Calculated properties

Within transition-state theory on HSE06-D3(BJ)//r2SCAN+rVV10, the reaction O-[C8H11O2Si]* + Ru(EtCp)2 → O-Ru(EtCp)* + [C8H11O2Si]EtCp (Ru(EtCp)2 = bis(ethylcyclopentadienyl)ruthenium) at a full inhibitor layer of trimethoxy(phenyl)silane (bound by SiPh(OMe)3 + H* → SiC8H11O2* + CH4O; 2.1 per nm²), less one molecule per cell, on amorphous SiO₂ film surface with an areal OH density of 4.1/nm² (1.45 nm² periodic slab, gas held at 10 Pa) (remark: not checked against measurements; a higher saddle may lie on the way; from a constrained structure, not a true saddle; one patch of a glass that a learned potential made; the reference layer relaxed to a lower form; the slab has a lower form; with estimated vibrations) is found to have a log10 of the surface reaction rate constant relative to the adsorbed state, k in s⁻¹, T = 250 °C of -35.4.